Calculated properties

HSE06 predicts that Se replacing a dangling-bond N atom whose back-bonds go to two Si and one Ga, near an interface of Si<sub>3</sub>N<sub>4</sub> on polar Al<sub>0.25</sub>Ga<sub>0.75</sub>N (1.3 Å deep in a-Si<sub>3</sub>N<sub>4</sub> beyond interface no. 1 (metal-polar Al<sub>0.25</sub>Ga<sub>0.75</sub>N(0001))) (remark: one site in one model; this method missed its lab check) has an isotropic hyperfine coupling constant A<sub>iso</sub> of the 77Se nucleus with the most spin density, charge state +1 of 858.6 MHz.